DFT results

4H-SiC, O_C-B_C associate, lowest-energy configuration for each charge state
functional: DD-r2SCAN
remark: not checked against measurements
lowest of the three principal elastic dipole components, charge -1, Fermi level pinned to the VBM (positive = lattice dilation): -5.2 eV
middle of the three eigenvalues of the elastic dipole P, charge state q = -1, Fermi level pinned at the VBM, P > 0 for expansion: 12.5 eV
highest principal component of the elastic dipole tensor, P_max (charge state -1, Fermi level at the valence band maximum, positive for expansion of the host): 26.9 eV

Cu2O(100) with bridging OH at an areal density of 5.6/nm², standing in for copper's native oxide, reaction [C2H3O2]* + Hf(NMe2)4 → NMe2* + [C2H3O2]Hf(NMe2)3* (Hf(NMe2)4 = tetrakis(dimethylamido)hafnium) at a full inhibitor layer of acetic acid (bound by AcOH + OH* → C2H3O2* + H2O; 5.6 per nm²), less one molecule per cell,, cell footprint 1.43 nm², gas pressure set to 10 Pa
functional: transition-state theory on r2SCAN+rVV10
remark: not checked against measurements; from a constrained structure, not a true saddle; the top lies beyond the product, and no barrier on the way was located; with estimated vibrations
log10 of the frequency factor for reaction of the adsorbed molecule in s⁻¹ at 250 °C: 13.1

reaction cyclo[CCHCHCHCHCH]* → cyclo[CCCHCHCHCH]* + H* on Mo/N-terminated β-Mo2N(001)
functional: rev-vdW-DF2
d(C–H) at the transition state for the bond being cleaved: 1.72 Å
imaginary frequency of the transition state (magnitude, rigid slab): 652 cm-1
net adsorbate charge at the transition state from Bader analysis: -1.14 e
ZPE correction to Ea,fwd: -0.12 eV

dried amorphous SiO2, with strained, exposed Si and 1.4 free OH per nm², surface Si atom (bonded to 3 O, and to C of the adsorbate; 1.4 Å below the adsorbate-free surface's top heavy atom) beside reacted AlMe2Cl (split into CH3AlCl (on O) and CH3 (on Si)), coverage 0.69 per nm²
functional: r2SCAN ΔSCF on r2SCAN+rVV10 geometries
remark: its lab check passed, but had no case like this; one small patch, and a learned potential made the glass; the surface is metastable, as it has a lower form; other products may be lower
Si 2p3/2 BE (vs. E_vac of the adsorbate-free surface, one-point calibration to experiment): 108.47 eV
ΔBE(Si 2p3/2) vs. the substrate peak: -0.34 eV
initial-state component of the Si 2p3/2 binding energy shift with respect to the substrate line: -0.26 eV
ΔBE_final(Si 2p3/2) vs. substrate peak: -0.08 eV

amorphous In-Ga-Zn oxide (In:Ga:Zn = 2:1:1), O atom (bonded to 2 In and 2 Zn; 2.56 Å from the defect) at an O vacancy holding two H (charge +2; as one H on metal and a hydroxyl; the missing O was bonded to 1 In, 1 Ga and 2 Zn; nearest metals In at 1.8 Å, Zn at 2.0 Å, Zn at 2.2 Å, Ga at 2.4 Å and Zn at 3.6 Å)
functional: r2SCAN
remark: such values missed their lab check; a learned potential made the glass
¹⁷O NMR quadrupolar coupling parameter C_Q: 3.24 MHz
quadrupolar asymmetry: 0.38

In-doped wurtzite AlN with In on 16.7% of cation sites, film orientation (0001), -2% biaxial strain, single quasi-random Al40In8N48 supercell, mono-domain
functional: PBEsol
remark: not checked against measurements
piezoelectric stress coefficient e33: 1.08 C/m2
piezoelectric stress coefficient e31: -0.73 C/m2
piezoelectric stress coefficient e15: -0.51 C/m2
e31,f piezoelectric coefficient of a substrate-clamped film: -1.03 C/m2

Si3N4 film on the Si(111) substrate, Si atom (bonded to 4 Si at 2.31 to 2.39 Å; 1.4 Å into the Si from the interface) in a stack
functional: r2SCAN ΔSCF on HSE06 geometries
remark: atoms' shifts narrowly missed their lab check; one small model of the interface; the frozen core made Si's shifts 12% too large in test molecules
Si 2p binding energy shift relative to the average inside the Si layer: -0.16 eV

gas-phase dissociative ionization e⁻ + GeH2(NMe3) → GeH(NMe3)⁺ + H + 2 e⁻
functional: r2SCAN-D4//ωB97X-D3(BJ)
remark: not checked against measurements
thermochemical threshold at 0 K: 9.07 eV

the reaction RuCl2(CO)3(g) + 1/2 N2H4(g) → Ru(s) + 3 CO(g) + 1/2 N2(g) + 2 HCl(g)
functional: RPBE//rev-vdW-DF2
remark: this method missed its lab check, putting depositions too far uphill
reaction energy (electronic): 1.86 eV
reaction free energy ΔG(T = 200 °C, pi = 1 bar for each gas): -1.14 eV
reaction free energy ΔG(T = 300 °C, pi = 1 bar for each gas): -1.68 eV
reaction free energy ΔG(T = 400 °C, pi = 1 bar for each gas): -2.21 eV

hexagonal AlN (space group P6_3mc), TED, Burgers vector 1/3⟨11-20⟩, line along [0001], glide plane (1-100), core structure: open 10 ring, dipole array with cores 18 Å apart
functional: dielectric-dependent r2SCAN hybrid on r2SCAN geometries
remark: not checked against measurements
dislocation line energy (core + elastic): 2.933 eV/Å

gas-phase dissociation SiHMeCl → SiHCl + CH3
functional: B2GP-PLYP-D3(BJ)//ωB97X-D3(BJ)
remark: not checked against measurements
BDE at 0 K: 2.47 eV

Gd-substituted Al0.75Sc0.25N in the layered hexagonal phase, kept flat, with Gd at 12.5% cation-site occupancy, relaxed lattice parameters and positions (zero stress), one Al30Sc12Gd6N48 SQS, no configurational averaging
functional: HSE06 on r2SCAN+rVV10 geometries
remark: not checked against measurements; 4f levels left out
valence band top measured from that of the wurtzite phase, using anion alignment: 1.10 eV
conduction band edge position relative to the wurtzite conduction band edge, aligned at the anions: -0.61 eV

reaction Ti(CH3)2Cp2(g) + 3 Al(CH3)3(g) → Al3Ti(s) + 21/5 CpH(g) + 89/10 H2(g)
functional: CCSD(T) with measured sublimation enthalpies and rev-vdW-DF2's formation energy of the solid
enthalpy of reaction at 298 K: 5.68 eV

non-crystalline In–Ga–Zn oxide with [In]:[Ga]:[Zn] = 5:1:3, Zn atom (bonded to 4 O; to 5 O without the defect; 3.71 Å from the defect) at interstitial H (charge -1; as H on metal; nearest metals In at 1.8 Å, Zn at 1.9 Å, In at 2.3 Å, Ga at 2.5 Å and Zn at 3.4 Å)
functional: HSE06 on r2SCAN geometries
remark: such values missed their lab check; a learned potential made the glass; usually not the lowest form at this charge
zinc-67 quadrupolar coupling C_Q: -28.4 MHz

one nickel atom on free-standing monolayer 1H-WSe2 with oxygen in place of one selenium of the upper face
functional: RPBE on r2SCAN+rVV10 geometries
remark: the same calculation in r2SCAN+rVV10 missed its lab check
energy at the top of the pass-through barrier, relative to the atom far from the sheet: 0.62 eV
energy relative to an adatom on the pristine sheet at the transition state for passing through: 2.63 eV

(2×1) Si(100) with F on every dimer atom, one each, etch step (*Si)2(*SiF)Si• + CH3F(g) → (*Si)2(*SiF)SiF + CH3(g) (the dangling bond taking F from CH3F), 1.18 nm² supercell
functional: HSE06-D3(BJ)//r2SCAN+rVV10 with a ωB97M-V cluster correction
remark: not checked against measurements
adsorption energy E_ads prior to reaction, with negative values for exothermic adsorption: -0.39 eV
ΔE (separated reactants → separated products): -0.85 eV
energy of the adsorbed product state with respect to the separated reactants: -1.00 eV
energy to desorb the gaseous product: 0.15 eV

amorphous Si3N4, surface groups: 4.3 NH2/nm² + 4.3 NH/nm², reaction N-[C6H12BO2]* + MoCl5 → N-MoCl4* + [C6H12BO2]Cl at a full inhibitor layer of pinacolborane (bound by HBpin + H* → BC6H12O2* + H2; 1.7 per nm²), surface cell area 1.16 nm²
functional: HSE06-D3(BJ)//r2SCAN+rVV10
remark: not checked against measurements; its edge-sharing tetrahedra may be unusually reactive; its electronic state is in doubt; one patch of a glass that a learned potential made; the slab has a lower form
activation energy from the adsorbed state: 2.03 eV

gaseous ZrCl3⁻, singlet, anion of: zirconium trichloride
functional: ωB97M-V//ωB97X-D3(BJ)
remark: a ground state's spin is unsure
ΔE_elec(triplet − singlet): 0.11 eV

N at the Σ13 (431)[-111] symmetric tilt grain boundary in fcc Cu, one solute atom per 0.98 nm²
functional: r2SCAN
remark: not checked against measurements
FS segregation energy with the solute in its most stable site on either fracture surface, interstitial site in bulk Cu as zero (negative = bound): -1.02 eV

Al(N(CH3)2)Cp adsorbed on Al/Ir-terminated IrAl(110)
functional: r2SCAN+rVV10//rev-vdW-DF2
remark: the same calculation in rev-vdW-DF2 missed its lab check
E_f (vs. Al(s), CH4(g), NH3(g), H2(g)): 4.79 eV

the reaction NH2* → NH* + H* on Mo(110) precovered with 12.5 NH per nm², 1.12 nm² cell
functional: harmonic transition-state theory on RPBE//rev-vdW-DF2
remark: the layer rearranges into a higher form than its reference, and a lower one may exist; the barrier may be too high, as the path starts above the reactants' lowest state
log10 kb (s⁻¹ per site, unit coverages) at 300 °C: 1.7

one excess Cu atom in organosilicate low-k dielectric (SiCOH) with 1/4 of bridges as CH2, averaged over cells with only the lowest-energy site of each counted
functional: DD-PBE0 on r2SCAN geometries
remark: not checked against measurements; the glass is a bond-switching model; an electronic state is unsure; this method may prefer other sites
charge-state transition level (2+/1+) referenced to the VBM: 1.23 eV

gas-phase reaction AlH2(CH2CHCH2) → AlH(CH2CHCH2) + H
functional: a collision-limit estimate on ωB97M-V//PBE0-D3(BJ) with Lindemann falloff
remark: not checked against measurements
log10 of the upper limit to the rate constant in s⁻¹ at 300 °C in 100 Pa of N2: -15.3

aqueous-phase Si–Br cleavage through HF attack on a Si(SiH3)3–Br cluster representing silicon after halogen etching, with 3 extra explicit water molecules and 1 M etchant, via an associative route
functional: ωB97M-V/SMD//B3LYP-D4
remark: this method missed its lab check; no saddle was found, so a constrained structure stands in for it
Gibbs free energy change ΔG on going from the separated reactants to the second TS (Si–Br scission) at 25 °C: 37.5 kJ mol⁻¹

free-standing (101) slab of tetragonal (P42/nmc) Hf0.5Zr0.5O2 with 6 cation layers, indexed on a 3.6 × 3.6 × 5.2 Å cell, Hf and Zr in alternate planes, bare, doped with 2 Gd for Hf and 1 O vacancy per 45 Å² cell, dopants in the second cation layer
functional: r2SCAN+rVV10
remark: not checked against measurements
average effective coordination number of Gd: 7.65
average Gd bond length: 2.340 Å
average Bader charge of Gd: 2.13 e
Gd–Gd NN distance: 3.61 Å
minimum Gd–oxygen vacancy separation: 4.03 Å
bond-vector change averaged over bonds far from the dopants: 0.04 Å

second transition state in the aqueous cleavage of the Si-H bond of SiH(SiH3)2-H (a cluster model of silicon) by OH⁻, 4 further explicit waters, etchant at 1 mol/L, associative path; at this point: Si-H breaks
functional: ωB97M-V/SMD//B3LYP-D4
Wiberg index of the scissile Si–H bond to the leaving group: 0.15
IAO partial charge of the central Si: 0.66 e
IAO-derived partial atomic charge on the H being displaced: -0.43 e

the aqueous equilibrium [Ni(H2O)6]²⁺ + C4H4O4²⁻ ⇌ [Ni(C4H4O4)(H2O)5] + H2O, ligand, in any protonation state: succinate
functional: r2SCAN-D4/SMD//B3LYP-D4 with no outer waters
remark: the same calculation in ωB97M-V/SMD missed its lab check; the method's mean absolute error on like measurements is 8.8 log units
log10 K_assoc at T = 25 °C: 15.5

β polymorph of Ga2O3 (C2/m) with 6.3×10²⁰ tantalum atoms per cm³ in place of 1.67% of its gallium atoms, charge-neutral periodic doping, site bonded to 6 oxygen atoms, cell fixed to the undoped r2SCAN lattice, no spin-orbit interaction
functional: r2SCAN
remark: not checked against measurements
doping-induced valence band edge shift (aligned at the host cores): -0.031 eV
unfolded spectral weight of the valence band maximum: 97 %
Ta contribution to the valence band maximum: 0.0 %
minority-minus-majority spin splitting of the valence band maximum (VBM): 0.002 eV
host-core-aligned shift of the conduction band minimum (CBM) with doping: 0.000 eV
CBM spectral weight: 94 %

Ti-doped polar orthorhombic ZrO2 (Pca2₁) with Ti on 18.8% of cation sites, fully relaxed at zero stress, one Zr26Ti6O64 special quasirandom structure, uniform switching path that exchanges the polar and spacer layers
functional: HSE06 on r2SCAN+rVV10 geometries
remark: another path to the same state is lower
calculated electronic band gap (at the transition state): 4.93 eV

single N2 molecule on suspended graphene with a one-ring hexavacancy whose 6 edge carbons are substituted by nitrogen, saddle-point configuration for penetration
functional: r2SCAN+rVV10
pore expansion (mean in-plane displacement of the nearest atoms away from the guest): 0.02 Å
largest shift in position of a sheet atom: 0.02 Å
strain energy of the sheet: 0.01 eV
magnetic moment from the integrated net spin density: 0.00 Bohr magnetons

gas-phase DEA reaction GeF2I2 + e⁻ → GeFI2 + F⁻
functional: ωB97M-V//ωB97X-D3(BJ)
remark: not checked against measurements
thermochemical threshold at 0 K: 1.58 eV

YAG (Y3Al5O12) (space group Ia-3d), Ru_Y defect, under the most favourable growth conditions for the dopant, Δμ_Ru = 0 eV and Δμ_Y = -7.39 eV relative to the elemental phases
functional: r2SCAN with HSE06 band edges
remark: not checked against measurements
ΔEf(q = +2) with the Fermi energy at the VBM: -1.68 eV
ΔEf(q = +1) with the Fermi energy at the VBM: -0.32 eV
ΔEf(q = 0) with the Fermi energy at the VBM: 2.21 eV
ΔEf(q = -1) with the Fermi energy at the VBM: 5.93 eV
ΔEf(q = -2) with the Fermi energy at the VBM: 11.40 eV
defect formation enthalpy with the Fermi energy at midgap: 2.21 eV